Calculated properties

compound  space group  case  functional  remark  result
VWPd4  P4/mmm  -  r2SCAN+rVV10  doubtful: it includes the strain energy of another functional's geometry  ΔEf -0.14 eV atom⁻¹
Cu2IrMg4  -  (0001) surface slab, ~14 Å thick, indexed on the ordered crystal's axes, outermost Mg replaced by Al  v2-sregTM  -  calculated energy gap 0.00 eV
Ag3Ti4  I4/mmm  (110) facet, 8.1 Å thick film  r2SCAN+rVV10  -  specific surface energy 2.12 J/m²
TaCs2Cl4I2  I4/mmm  -  r2SCAN+SOC  -  ΔEf -1.71 eV atom⁻¹